Computed values

Task: estimate the r²SCAN+rVV10//rev-vdW-DF2 result for C14 ZrAl2 [P63/mmc] (remark: not checked against measurements).
Answer: harmonic free energy of formation at 200 °C -0.584 eV/atom, harmonic free energy of formation at 300 °C -0.577 eV/atom and harmonic free energy of formation at 400 °C -0.570 eV/atom

Q: What does r2SCAN give for a Ga atom (bonded to 4 O; 3.82 Å from the defect) at interstitial H (charge -1; as a hydroxyl; nearest metals Zn at 2.5 Å, In at 2.6 Å, Zn at 2.6 Å, In at 3.0 Å and Zn at 3.0 Å) in amorphous InGaZnO4 of low density (4.75 g/cm³) (remark: such values missed their lab check; a learned potential made the glass; it may ionize in a larger cell; metals trap two of the electrons, and in HSE06 such forms are almost never as stable as charge +1; the sign means little, as η is near 1)?
A: The quadrupole coupling C_Q of ⁷¹Ga is 8.7 MHz and the field-gradient asymmetry η is 0.92.

Q: What does transition-state theory on HSE06-D3(BJ)//r²SCAN+rVV10 give for the reaction BuSH → SBu* + H* (by S-H scission, opening one of the surface's Si-O bonds; BuSH = butanethiol) on dried amorphous SiO2, with strained, exposed Si and 1.4 free OH per nm² (1.45 nm² cell, gas at 10 Pa) (remark: r2SCAN+rVV10 missed its lab check on sticking probabilities; one patch of a glass that a learned potential made; the product can fall back, so it assumes a further step that takes 1 s; the slab has a lower form)?
A: The log10 of the net rate per site in s⁻¹, ignoring competing reactions (150 °C) is 4.4, the log10 of the net rate per site in s⁻¹, ignoring competing reactions (250 °C) is 4.3, the log10 of the net rate per site in s⁻¹, ignoring competing reactions (350 °C) is 2.1 and the log10 of the net rate per site in s⁻¹, ignoring competing reactions (450 °C) is -0.1.

Task: estimate the r²SCAN+rVV10 result for antipolar orthorhombic (Pbca) HfO2 with Sr on 3.12% of the cation sites and compensating vacancies on 1.56% of the O sites (clamped to the polar phase's (111) plane at -3% biaxial strain, in its own lowest orientation, one quasi-random Hf31SrO63 cell) (remark: not checked against measurements).
Answer: energy relative to the polar Pca21 film -33.4 meV per formula unit

Task: estimate the PBEsol result for LaAuSn [P63mc] (r2SCAN structure) (remark: its Fermi surface is small, so slight doping could change this greatly).
Answer: product ρλ of resistivity and mean free path (constant mean free path, along a) 153 ×10⁻¹⁶ Ω m², product ρλ of resistivity and mean free path (constant mean free path, along c) 299 ×10⁻¹⁶ Ω m² and product ρλ of resistivity and mean free path (constant mean free path, from the conductivity's mean over directions) 183 ×10⁻¹⁶ Ω m²

Task: estimate the r²SCAN+rVV10 result for Ni ad-cluster of 6 atoms on Ag(111) (lowest-energy 3D or upright configuration).
Answer: shortest Ni-Ni distance within the cluster 2.29 Å, shortest distance to a surface Ag atom 2.54 Å, net Bader charge on the cluster 0.26 e, net Hirshfeld spin moment on the cluster 5.7 μB and adhesion energy against the free cluster frozen in this shape (positive if bound) 7.44 eV

Task: estimate the r²SCAN+rVV10 result for the reaction SiF4(g) → SiF3* + F* (dissociative adsorption) at two neighbouring atoms of a step's edge (bare C and bare C) on otherwise H-terminated 4H-SiC(0001) with bilayer steps (lateral cell area of 2.62 nm²).
Answer: zero-point correction to the activation barrier (from the adsorbed state) -0.03 eV, zero-point correction to the transition-state energy (relative to the separated reactants) -0.02 eV, zero-point correction to the adsorption energy before reaction 0.01 eV and zero-point correction to the reaction energy (from the separated reactants to the product) 0.05 eV

Task: estimate the r2SCAN result for the sulfur–vacancy pair in diamond cubic Si (spin magnetic moments of 0 and 1 μB in charge states 0 and -1, respectively) (remark: the spin is unsure; one charge would lose its carrier to a band).
Answer: mass-weighted displacement ΔQ between the charge states (0/-1) 3.47 amu^½ Å and largest displacement of an atom between the charge states (0/-1) 0.35 Å

Q: What does LDA give for o-HfO2 (Pca2₁, polar) (film orientation (101), biaxial strain -2%, switching mode uniform, path with polar and spacer layers exchanged) (remark: not checked against measurements)?
A: The switching barrier is 65.4 meV per formula unit and the spontaneous polarization (half the charge switched along c) is 60.9 μC/cm².

Task: estimate the harmonic transition-state theory on optB88-vdW//rev-vdW-DF2 result for the reaction Mo((CH3)3CN)2(N(CH3)2)2* → Mo((CH3)3CN)(N(CH3)2)2* + (CH3)3CN* on Mo(111) (remark: the same calculation in rev-vdW-DF2 missed its lab check on barriers).
Answer: log10 of the forward rate constant in s⁻¹ (200 °C) 11.5, log10 of the forward rate constant in s⁻¹ (300 °C) 11.8, log10 of the forward rate constant in s⁻¹ (400 °C) 11.9, log10 of the backward rate constant in s⁻¹ (300 °C, per site at unit coverages) -5.4 and log10 of the reaction probability per collision from the gas (300 °C) 0.0

Q: What does optB88-vdW//rev-vdW-DF2 give for the CH2CCHCCH adsorbate on the Al/Rh-terminated RhAl(110) facet (remark: the same calculation in rev-vdW-DF2 missed its lab check on binding energies)?
A: The harmonic free energy of adsorption at 10 Pa (200 °C) is -1.55 eV, the harmonic free energy of adsorption at 10 Pa (300 °C) is -1.23 eV and the harmonic free energy of adsorption at 10 Pa (400 °C) is -0.91 eV.

Task: estimate the harmonic transition-state theory on rev-vdW-DF2 result for splitting of Hf(HBr)(NH)Br2* into Hf(NH)Br2* + HBr* on the mixed hafnium/nitrogen-terminated HfN(100) surface (remark: this method missed its lab check on barriers; freeing the products takes more than this barrier; a reactant or product has no intact minimum; further bonds break past the saddle).
Answer: log10 of the forward rate constant in s⁻¹ (200 °C) 11.1, log10 of the forward rate constant in s⁻¹ (300 °C) 11.3 and log10 of the forward rate constant in s⁻¹ (400 °C) 11.5

Task: estimate the RPBE//rev-vdW-DF2 result for the TaN(10-11) surface reaction CHNH2* → CHNH* + H* (ε phase, N-terminated slab).
Answer: activation barrier from the adsorbed reactant 0.89 eV

Q: What does r2SCAN give for an O atom (bonded to 1 In, 1 Ga and 1 Zn; 3.56 Å from the defect) at interstitial H (charge +1; as a hydroxyl; nearest metals Zn at 2.5 Å, In at 2.7 Å, Zn at 2.8 Å, Ga at 3.0 Å and Zn at 3.0 Å) in a-InGaZnO (In:Ga:Zn = 1:3:2) (remark: not checked against measurements; a learned potential made the glass; without the cell's charged background, about 0.2 eV higher per unit of positive charge; with the core hole its sign may differ)?
A: The initial-state O 1s binding-energy shift (relative to its element's mean in the defect-free film) is 0.06 eV and the initial-state O 1s binding-energy shift (relative to the same atom without the defect) is 0.12 eV.

Q: What does optB88-vdW//r²SCAN+rVV10 give for the reaction Ru(C6H6)(chd) → Ru(C6H6)* + chd (Ru(C6H6)(chd) = (benzene)(1,3-cyclohexadiene)ruthenium) at a full inhibitor layer of acetic acid (bound by AcOH + NH2* → C2H3O2* + NH3; 4.3 per nm²) on a-Si3N4 surface bearing 4.3 NH2 groups and 4.3 NH groups per nm² (slab cell with a surface area of 1.16 nm²) (remark: not checked against measurements; from a constrained structure, not a true saddle; its edge-sharing tetrahedra may be unusually reactive; one patch of a glass that a learned potential made; the constraint may raise the top; the slab has a lower form; the true top may be higher)?
A: The transition-state energy (relative to the separated reactants) is 2.74 eV, the activation barrier (from the adsorbed state) is 3.76 eV and the shift of the transition-state energy by the inhibitor (inhibited less uninhibited surface, each at its best site) is 1.29 eV.

Task: estimate the transition-state theory on optB88-vdW//r²SCAN+rVV10 result for Mo(CO)6 adsorbed on a full inhibitor layer of acetylacetone (enol) (bound by Hacac + OH* → C5H7O2* + H2O; 3.6 per nm²) on a-Al2O3 (7.2 OH/nm²) (1.11 nm² surface unit cell, gas-phase pressure of 10 Pa) (remark: not checked against measurements; one patch of a glass that a learned potential made; the slab has a lower form; with estimated vibrations).
Answer: log10 of the equilibrium fractional coverage by the intact molecule, ignoring reactions (250 °C) -6.9

Q: What does HSE06 give for O interstitial in a stack of monoclinic ZrO2(010) between two TiN(001) electrodes with 5.5 more O per nm² (1.8 Å from the outermost electrode layer at interface 2, areal density 9.2×10¹³ cm⁻²) (remark: one site in one model; the defect moves or rebonds away from this site)?
A: The number of Bader electrons that the electrode gains from the defect is -0.92 and the Bader charge of the O atom is -1.14 e.

Task: estimate the r2SCAN result for a freestanding 1.22 nm (11-20) film of Ru [P63/mmc, #194] (thickness 9 ML, temperature 300 K, current direction [1-100]) (remark: not checked against measurements; magnetic here, unlike the bulk, perhaps spuriously; functionals differ widely on its moments).
Answer: ballistic conductance per width 11.9 G₀/nm, ballistic conductance per cross-sectional area 0.755 ×10¹⁵ S/m², ratio to the bulk's ballistic conductance per area 0.537, ratio to the bulk's conductivity (at the same constant relaxation time) 0.217 and share of the ballistic conductance in the majority spin channel 50 %

Q: What does r2SCAN give for an O atom (bonded to 3 Ga at 1.87 to 1.91 Å) (the lower in coupling of 2 such) in amorphous Ga2O3 (a-Ga2O3) (quenched structure 4, no defects) (remark: such values missed their lab check; a learned potential made the glass)?
A: The quadrupole coupling C_Q of ¹⁷O is 5.08 MHz and the field-gradient asymmetry η is 0.22.

Q: What does r²SCAN+rVV10 give for a C atom (bonded to H, C and N; 4.3 Å above the adsorbate-free surface's top heavy atom) of intact adsorbed imidazole on clean Cu(111) (surface concentration Γ = 1.14 nm⁻²)?
A: The bond length C-H is 1.08 Å, the bond length C-C is 1.36 Å and the bond length C-N is 1.38 Å.

Q: What does r²SCAN+rVV10 give for initially bare Si0.5Ge0.5(100), with buckled dimers (p(2×2)), after adsorbing 8.2 Br per nm² (A = 1.23 nm² per surface cell) (remark: a rebuilt layer, which a real surface needn't reach; one random arrangement of the alloy; this method missed its lab check on level shifts)?
A: The shift of the vacuum level from the unmodified surface (against the potential deep in the slab) is 0.73 eV.

Q: What does HSE06 give for oxygen interstitial in an amorphous Al2O3 capacitor stack with Ru(0001) electrodes (1.4 Å from the outermost electrode layer at interface 2, areal density 10.5×10¹³ cm⁻²) (remark: one site in one model; run without spin; not checked against measurements)?
A: The formation energy at the electrode's Fermi level (against O2 molecules) is -2.99 eV.

Task: estimate the HSE06 on r²SCAN geometries result for an O atom (bonded to 2 In and 1 Ga; 3.78 Å from the defect) at an O vacancy (charge 0; the missing O was bonded to 2 In and 1 Ga; nearest metals In at 1.5 Å, In at 1.8 Å, Ga at 1.9 Å, Ga at 3.5 Å and In at 3.6 Å) in amorphous InGaO_x (In/Ga = 2/1) (remark: such values missed their lab check; a learned potential made the glass).
Answer: quadrupole coupling C_Q of ¹⁷O 5.84 MHz

Task: estimate the HSE06 result for Si dangling-bond defect of the Si_2O≡Si type near the interface of SiO2 on Si(001) (1.2 Å into the Si from interface 1, total charge 0, reaction: Si• + HCl → Si-Cl + H) (remark: one path at one site in one model; the released atom ends up bonded, not free; an end point may not be fully relaxed; not checked against measurements).
Answer: reaction energy from separated reactants to separated products 0.28 eV